Simulation summary

[DFT-r2SCAN] ScPdPtIn (F4̄3m): electrons per atom (filled shells, Sc 3d) = 1.7, band centre from the Fermi level (filled shells, Sc 3d) = -2.80 eV, electrons per atom (filled shells, Pd 4d) = 9.3, band centre from the Fermi level (filled shells, Pd 4d) = -3.31 eV, electrons per atom (filled shells, Pt 5d) = 9.0, band centre from the Fermi level (filled shells, Pt 5d) = -3.54 eV
[DFT-r2SCAN] HfZr₅C₄ (C2/m): electrons per atom (filled shells, Hf 5d) = 2.8, electrons per atom (filled shells, Zr 4d) = 2.8, band centre from the Fermi level (filled shells, Zr 4d) = -2.47 eV, electrons per atom (filled shells, C 2p) = 3.3, band centre from the Fermi level (filled shells, C 2p) = -3.11 eV
[DFT-r2SCAN] Sr₂Pd₄Sn₃Ge (P4̄m2): electrons per atom (filled shells, Ge 4s) = 1.6, band centre from the Fermi level (filled shells, Ge 4s) = -8.35 eV, electrons per atom (filled shells, Ge 4p) = 3.0, band centre from the Fermi level (filled shells, Ge 4p) = -2.77 eV
[DFT-r2SCAN] Na2BiAtO6 (P21/c): electrons per atom (filled shells, Bi 6s) = 1.0, band centre from the valence band top (filled shells, Bi 6s) = -9.26 eV, electrons per atom (filled shells, Bi 6p) = 1.1, band centre from the valence band top (filled shells, Bi 6p) = -4.60 eV, electrons per atom (filled shells, At 6p) = 1.9, band centre from the valence band top (filled shells, At 6p) = -5.74 eV
[DFT-r2SCAN] Sc2Co (I4/mmm): electrons per atom (filled shells, Sc 3d) = 1.9, band centre from the Fermi level (filled shells, Sc 3d) = -1.59 eV, electrons per atom (filled shells, Co 3d) = 7.8, band centre from the Fermi level (filled shells, Co 3d) = -2.18 eV
[DFT-r2SCAN] Sc₂TaCo₃ (Cmmm): electrons per atom (filled shells, Sc 3d) = 2.0, band centre from the Fermi level (filled shells, Sc 3d) = -2.04 eV, electrons per atom (filled shells, Ta 5d) = 4.1, band centre from the Fermi level (filled shells, Ta 5d) = -2.76 eV, electrons per atom (filled shells, Co 3d) = 7.8, band centre from the Fermi level (filled shells, Co 3d) = -2.22 eV
[r2SCAN+rVV10] AgScTe₂ (R3m): electrons per atom (filled shells, Te 5p) = 4.7, band centre from the valence band top (filled shells, Te 5p) = -2.84 eV
[DFT-r2SCAN] CrFe₂Ni₆ (Fmmm): electrons per atom (filled shells, Cr 3d) = 5.1, band centre from the Fermi level (filled shells, Cr 3d) = -2.80 eV, electrons per atom (filled shells, Fe 3d) = 6.6, band centre from the Fermi level (filled shells, Fe 3d) = -3.40 eV, electrons per atom (filled shells, Ni 3d) = 8.8, band centre from the Fermi level (filled shells, Ni 3d) = -2.25 eV
[DFT-r2SCAN] Zr6MnSi2 (P-62m): electrons per atom (filled shells, Zr 4d) = 3.1, band centre from the Fermi level (filled shells, Zr 4d) = -1.58 eV, electrons per atom (filled shells, Mn 3d) = 5.7, band centre from the Fermi level (filled shells, Mn 3d) = -2.37 eV, electrons per atom (filled shells, Si 3p) = 3.1, band centre from the Fermi level (filled shells, Si 3p) = -2.53 eV
[DFT-r2SCAN] BaGa2H2 (P-3m1): electrons per atom (filled shells, Ba 5p) = 6.0, band centre from the Fermi level (filled shells, Ba 5p) = -13.92 eV, electrons per atom (filled shells, Ga 4s) = 1.1, band centre from the Fermi level (filled shells, Ga 4s) = -6.87 eV, electrons per atom (filled shells, Ga 4p) = 2.4, band centre from the Fermi level (filled shells, Ga 4p) = -3.10 eV
[DFT-r2SCAN] Y₁₆Ru₅In₁₄ (P2/m): electrons per atom (filled shells, Y 4d) = 2.0, band centre from the Fermi level (filled shells, Y 4d) = -1.90 eV, electrons per atom (filled shells, Ru 4d) = 7.5, band centre from the Fermi level (filled shells, Ru 4d) = -1.85 eV, electrons per atom (filled shells, In 5s) = 1.1, band centre from the Fermi level (filled shells, In 5s) = -5.74 eV
[DFT-r2SCAN] simonite TlHgAs₃S₆: electrons per atom (filled shells, Tl 6s) = 2.0, band centre from the valence band top (filled shells, Tl 6s) = -4.09 eV, electrons per atom (filled shells, Tl 6p) = 0.9, electrons per atom (filled shells, Hg 5d) = 9.9, band centre from the valence band top (filled shells, Hg 5d) = -6.36 eV, electrons per atom (filled shells, As 4s) = 1.8
[r2SCAN+rVV10] C₁₃H₁₄N₂O₄ (P1̄): electrons per atom (filled shells, N 2p) = 3.4, band centre from the valence band top (filled shells, N 2p) = -5.34 eV
[DFT-r2SCAN] MgSn2 (R-3m): electrons per atom (filled shells, Sn 5s) = 1.6, band centre from the Fermi level (filled shells, Sn 5s) = -7.37 eV, electrons per atom (filled shells, Sn 5p) = 3.0, band centre from the Fermi level (filled shells, Sn 5p) = -2.99 eV
[r2SCAN+rVV10] AlP₃N₃Cl₉ (Pmn2₁): electrons per atom (filled shells, Al 3p) = 0.8, band centre from the valence band top (filled shells, Al 3p) = -2.44 eV, electrons per atom (filled shells, P 3p) = 1.5, band centre from the valence band top (filled shells, P 3p) = -6.01 eV, electrons per atom (filled shells, N 2p) = 4.3, band centre from the valence band top (filled shells, N 2p) = -3.32 eV
[DFT-r2SCAN] Y₄Co₇Si₆ (Im3̄m): electrons per atom (filled shells, Y 4d) = 2.3, band centre from the Fermi level (filled shells, Y 4d) = -2.67 eV, electrons per atom (filled shells, Co 3d) = 8.0, band centre from the Fermi level (filled shells, Co 3d) = -1.57 eV, electrons per atom (filled shells, Si 3p) = 3.0, band centre from the Fermi level (filled shells, Si 3p) = -3.21 eV